[derived from r2SCAN and from the RPA on formation and cohesion (on r2SCAN's orbitals)] tetragonal Rh5BeAl4 (P4/mmm, #123): −ΔH_f/V from the RPA = 13.11 kJ/cm³